Calculated properties

[LC-ωPBE-D3(BJ)/SMD//B3LYP-D4] Ge–Cl bond cleavage in Ge(OH)3-Cl by HCl in aqueous solution, explicit solvation by 3 extra waters, 1 molar etchant in preassociated form, associative channel (remark: this method missed its lab check): Gibbs free energy of the reactant complex relative to the separated reactants at 25 °C = 16.1 kJ mol⁻¹, Gibbs free energy change for forming the intermediate adduct from the separated reactants at 25 °C = 30.2 kJ mol⁻¹, relative Gibbs energy of the post-reaction complex (25 °C, separated reactants as zero) = 15.5 kJ mol⁻¹
[LAK on r²SCAN geometries] amorphous InGaO_x (In/Ga = 2/1), O atom (bonded to 2 In and 1 Ga at 1.85 to 2.16 Å), quenched sample no. 3, free of defects (remark: such values missed their lab check; a learned potential made the glass): oxygen-17 quadrupolar coupling C_Q = 4.62 MHz
[r²SCAN+rVV10] Sc-doped monoclinic ZrO2 (P21/c) with Sc on 12.5% of cation sites and charge-compensating vacancies on 3.12% of O sites, lattice-matched to the polar phase's (111) plane under +2% biaxial strain, own minimum-energy orientation, cation disorder from a single Zr28Sc4O62 SQS (remark: not checked against measurements): minimum pseudocubic lattice parameter = 4.991 Å, intermediate edge length of the pseudocubic cell = 5.127 Å, maximum pseudocubic lattice parameter = 5.333 Å
[r²SCAN molecular dynamics] initially clean Si(100)-p(2×2) (asymmetric dimers) with 6.8 HCl/nm² added, recoil ejection of H from the surface, PKA: H with 1 H–Si bond to the surface, depth from topmost atom: 1.87 Å, direction: outward normal, cell: 1.18 nm², temperature: 0 K (remark: this method missed its lab check on differences between elements' cohesive energies; from the kinematics of one elastic head-on hit from behind, so not a sputtering threshold): He ion energy required to give the threshold recoil in a head-on elastic collision = 5.90 eV, Ne ion energy required to give the threshold recoil in a head-on elastic collision = 20.9 eV, Ar ion energy required to give the threshold recoil in a head-on elastic collision = 39.5 eV, Kr ion energy required to give the threshold recoil in a head-on elastic collision = 80.7 eV, Xe ion energy required to give the threshold recoil in a head-on elastic collision = 125 eV, electron energy at which the maximum energy transfer T_max equals the threshold recoil energy = 1.74 keV
[HSE06 ΔSCF on r²SCAN+rVV10 geometries] α-cristobalite SiO2(101) slab with single (Q3) silanols at a coverage of 4.9 nm⁻², surface O atom (bonded to H and Si, and to V of the adsorbate; level with the adsorbate-free surface's top heavy atom) beside the adsorbed product of the step O-VO(OiPr)2* + H → O-VO(OiPr)* + iPrOH (earlier: VO(OiPr)3 binds at O-H and loses OiPr as iPrOH), 0.61 nm⁻² coverage (remark: its lab check passed, but had no case like this; the product may have lower forms): O 1s binding energy (referenced to the vacuum level of the adsorbate-free surface, calibrated to one measured line) = 539.79 eV, O 1s CLS relative to the substrate component = 1.83 eV
[HSE06] 4H-SiC (P63mc), Be on Si's site next to Mg on Si's site, in its lowest form at each charge (remark: the spin is unsure; not checked against measurements): formation energy change ΔE_form at the VBM for defect charge -1 and a -1.5% hydrostatic change in cell volume = 114 meV, formation energy change ΔE_form at the VBM for defect charge -1 and a +1.5% hydrostatic change in cell volume = -129 meV, change in defect formation energy at -2% biaxial strain in the (001) plane for charge state -1, with the Fermi level at the VBM = -100 meV, change in defect formation energy at +2% biaxial strain in the (001) plane for charge state -1, with the Fermi level at the VBM = -324 meV, formation enthalpy change of the defect in charge state -1 with uniaxial loading along [100] to -1% strain, preferred orientation, Fermi energy at the valence-band edge = -160 meV, formation enthalpy change of the defect in charge state -1 with uniaxial loading along [100] to +1% strain, preferred orientation, Fermi energy at the valence-band edge = -136 meV
[HSEsol] rutile germanium dioxide, (Ga_Ge + Ga_Ge) complex, lowest-energy structure taken separately for each charge (remark: the supercell may bias an open shell's anisotropy; not checked against measurements): min eig(Pij), elastic dipole tensor, q = -1, EF − E_VBM = 0 (positive for expansion) = 5.9 eV, median eigenvalue of Pij for q = -1 and EF = Ev (positive = lattice expansion) = 12.8 eV, largest principal value of the elastic dipole tensor in charge state -1 with the Fermi level at the VBM (positive for lattice expansion) = 14.0 eV
[PBEsol] β-Si3N4(0001) with surface densities of 6.0 nm⁻² for NH2 and 6.0 nm⁻² for NH, band of the antisymmetric C-H stretch of CH2 bonded to C and N (mixed with the C-H stretch of CH3 bonded to N; 2 modes per cell) at the reacting site after the step N-Hf(NH2)(NEtMe)2* + NH3 → N-Hf(NH2)2(NEtMe)* + HNEtMe (earlier: Hf(NEtMe)4 binds at N-H and loses NEtMe as HNEtMe, then NH3 replaces the grafted group's NEtMe with NH2, releasing HNEtMe), in-plane cell area of 1.5 nm² (remark: not checked against measurements; the product may have lower forms; rough, from few k-points): IR intensity per cell summed over both in-plane directions = 370 km/mol
[optB86b-vdW on r²SCAN geometries] rhenium (P63/mmc), Be diffusion via vacancies, occupying the Re lattice site, associated with a missing Re atom (remark: not checked against measurements): barrier to long-range 3D migration = 1.48 eV, highest saddle-point energy for solute jumps, relative to the most stable solute–vacancy pair = 1.11 eV, vacancy–solute binding energy, positive for attraction = 0.14 eV
[r²SCAN molecular dynamics] initially clean Ge(100)-p(2×2) (asymmetric dimers) with 0.8 HF/nm² added, recoil ejection of F from the surface, F knocked outward at 0° to the surface normal, no atom higher, 1 F-Ge bond to the substrate, 1.28 nm² supercell at 0 K (remark: this method missed its lab check on differences between elements' cohesive energies; the fragment may still share charge with the slab where its flight was stopped): critical recoil energy = 5.13 eV, threshold recoil energy as a multiple of the removal energy without relaxation = 1.05
[r²SCAN with semicore states] non-crystalline In–Ga–Zn oxide with [In]:[Ga]:[Zn] = 3:1:1, O atom (bonded to 2 In and 1 Ga at 1.83 to 2.09 Å), quenched sample no. 7, free of defects (remark: such values missed their lab check; a learned potential made the glass): oxygen-17 quadrupolar coupling C_Q = 5.47 MHz
[optB88-vdW//rev-vdW-DF2] the reaction SiCH3* → CH3* + Si* on Al/Cu-terminated θ-CuAl2(101) (remark: the same calculation in rev-vdW-DF2 missed its lab check): reaction barrier measured from the adsorbed reactant = 0.91 eV
[r²SCAN ΔSCF] hexagonal La2O3 (P-3m1), Al on La's site next to Ge on La's site, charge -1, atom: Al with 4 O at 1.77 to 1.83 Å, part of the defect (remark: such values missed their lab check, which had only other elements): Al 2p XPS chemical shift vs. Al on the La site (q = 0) = -0.18 eV, Al 2p BE shift due to initial-state effects, relative to the Al-on-La defect at q = 0 = -0.17 eV, Al 2p XPS shift due to final-state effects (referenced to aluminum substituting for lanthanum in the 0 charge state) = -0.01 eV
[PBEsol] (In, W) co-doped anatase TiO2 (2 In_Ti + 1 W_Ti in 16 f.u.), most stable of the configurations tested, unstressed, C2 space group (remark: not checked against measurements): ω_min of the optical phonons at Γ (48-atom cell, nonanalytic term excluded) = 54 cm⁻¹, highest optical phonon frequency at q = 0 (48-atom cell, no non-analytical correction) = 885 cm⁻¹
[r²SCAN] zinc-blende gallium arsenide (F-43m), (Ga_As + B_Ga) complex, lowest-energy structure taken separately for each charge: charge-state -1 relaxation volume, Fermi level pinned to the valence band edge = -17.9 Å^3, defect relaxation volume in charge state -1 at EF = E_CBM = -35.6 Å^3, lowest (most negative or least positive) strain derivative of the formation energy among defect orientations, (001) biaxial tension, charge state -1, Fermi level at the valence band maximum = 65 meV/%, upper bound over defect orientations of the formation energy change per unit tensile biaxial strain in the (001) plane, charge -1, Fermi level at VBM = 106 meV/%, rate of change of the formation energy with uniaxial-stress tensile strain along [110], q = -1, Fermi energy at the valence band edge, lowest value over orientations = 25 meV/%, max. dE_f/dε over orientations (uniaxial stress ∥ [110], tensile ε > 0, q = -1, EF = E_VBM) = 75 meV/%
[HSE06] zinc on the aluminum site near the interface of a-Al2O3 on a-InGaZnO4, distance to interface 1 = 0.9 Å, in a-Al2O3, O coordination number 4 (remark: one site in one model; includes a wider rearrangement of the stack; involves a charge at which the stack's own anions bond to each other; not converged with the cell's size; this method missed its lab check; includes rebonding): total mass-weighted displacement, +1/-1 = 18.2 amu^½ Å
[RPBE on rescaled r²SCAN geometries] titanium (P63/mmc), suspended 1.16 nm diameter [2-1-10]-oriented nanowire, 18 atoms per unit cell (remark: not checked against measurements; partly reconstructed from the ideal cut): energy per atom relative to the bulk crystal at 0 K = 0.692 eV per atom, effective surface energy γ_eff at 0 K (excess energy per nominal area) = 1.82 J m-2
[r²SCAN on HSE06 geometries] wurtzite GaN (P63mc), Re on Ga's site, charge +2, spin 1, about C3v symmetry, nucleus: Re with 4 N at 1.91 to 1.94 Å, part of the defect and with the most spin: Voronoi atomic spin population ρ = 1.316 electrons
[PBEsol on HSE06 geometries] sapphire (alumina), (Mg_Al + Ga_Al) complex, charge +1, spin 1, about C1 symmetry, nucleus: Mg with 6 O at 1.94 to 2.34 Å, part of the defect, 2.34 Å from the atom with the most spin (remark: the isotropic part lacks core polarization): isotropic HFCC of magnesium-25 = 0.73 MHz, anisotropic ²⁵Mg hyperfine coupling constant b (A∥ = a + 2b) = -0.25 MHz
[HSE06] zinc-blende SiGe (F-43m), W on Si's site, an ordered alloy, charge 0, spin 1, about Td symmetry: total spin population on the Ge atoms = 0.04 electrons, total spin population on the Si atoms = 0.17 electrons, total spin population on the W atoms = 1.79 electrons
[HSE06] ordered Hf0.5Zr0.5O2 (Pc), (V_O + La_Hf) complex, polar orthorhombic phase, Hf and Zr in alternate (001) planes, charge +2, spin 1/2, on the O site with 2 Hf and 1 Zr at a mean 2.11 Å, about C1 symmetry, nucleus: O with 2 Hf at 2.05 to 2.12 Å and 1 Zr at 2.16 Å, 2.68 Å from the atom with the most spin (remark: the defect's images may have set the spin's place): isotropic ¹⁷O hyperfine constant A_iso = -6.67 MHz, ¹⁷O anisotropic HFCC A_aniso (A∥ = A_iso + 2A_aniso) = -7.24 MHz, ¹⁷O quadrupolar coupling constant CQ = 0.96 MHz, EFG asymmetry parameter η = 0.67, Voronoi atomic spin population ρ = 0.040 electrons, Ns↑ − Ns↓ in the atom's PAW sphere = 0.001 electrons
[HSE06 on r²SCAN geometries] cubic BN (F-43m) with C on 6.25% of the N sites (5.3×10²¹ cm⁻³), periodic array of neutral dopants, at the undoped r2SCAN lattice, no spin-orbit coupling (remark: this method missed its lab check): computed Eg(doped) − Eg(undoped), taken between host-like band edges = -0.517 eV
[RPBE on r²SCAN geometries] zirconium nitride (Fm-3m), Rh in solid solution, chemical potentials bounded by the elemental phases or spontaneous vacancy formation, competing compounds not considered (remark: the same calculation in r2SCAN missed its lab check): Q (V_Zr mechanism, equilibrium, Zr-rich, from the most stable site) = 5.59 eV, activation energy for N-vacancy-mediated diffusion at equilibrium under Zr-rich conditions, referenced to the most stable site = 3.02 eV, activation energy for Zr-vacancy-mediated diffusion at equilibrium under N-rich conditions, referenced to the most stable site = 2.38 eV, Q (V_N mechanism, equilibrium, N-rich, from the most stable site) = 7.69 eV
[r²SCAN] a regular Si-O bond near the interface of amorphous Al2O3 on amorphous SiO2, 0.4 Å into the amorphous Al2O3 from interface 1, total charge 0, reaction: among the atoms of Si-O + a free H atom, a step that breaks Al-O, Al-O and Al-O and forms Al-O and O-H (remark: one path at one site in one model; not checked against measurements): total-energy change from initial to final state = 1.22 eV